{"formula": "(112) AgSbTeO6 surface", "sg": "Imma, #74", "xc": "r²SCAN", "specific surface energy [J/m2]": 1.21}
{"formula": "NiB", "sg": "Cmcm", "case": "(010) surface, no spin", "xc": "r²SCAN", "specific surface energy [J/m2]": 1.96}
{"formula": "(110) Ru2MgO6 surface", "sg": "P42/mnm, #136", "xc": "r²SCAN", "specific surface energy [J/m2]": 1.13}
{"formula": "(010) BaLi2Ge surface", "sg": "Pmmn, #59", "xc": "r²SCAN", "specific surface energy [J/m2]": 0.57}
{"formula": "V2O5", "sg": "Cc", "case": "(110) surface", "xc": "r²SCAN", "specific surface energy [J/m2]": 0.43}
{"formula": "(001) Cd3Cs2S6 surface", "sg": "C2/c, #15", "xc": "r2SCAN+rVV10", "remark": "perhaps lowered by a distortion", "specific surface energy [J/m2]": 0.32}
{"formula": "MnP-type IrSi", "sg": "Pnma", "case": "(011) surface", "xc": "r²SCAN", "specific surface energy [J/m2]": 1.67}
{"formula": "(321) Al3Mn2 surface", "sg": "P4132, #213", "xc": "r²SCAN", "specific surface energy [J/m2]": 1.56}
{"formula": "Zr3SiO8", "sg": "I-42m", "case": "(100) surface", "xc": "r²SCAN", "specific surface energy [J/m2]": 1.50}
{"formula": "(103) GaCuMn2 surface", "sg": "P4/mmm, #123", "xc": "r²SCAN", "specific surface energy [J/m2]": 1.43}
{"formula": "(110) RuB4 surface", "sg": "P42/nmc, #137", "xc": "r²SCAN", "remark": "may be polar", "specific surface energy [J/m2]": 2.38}
{"formula": "(311) Co3Mn2VB3 surface", "sg": "Pmma, #51", "xc": "r²SCAN", "specific surface energy [J/m2]": 2.83}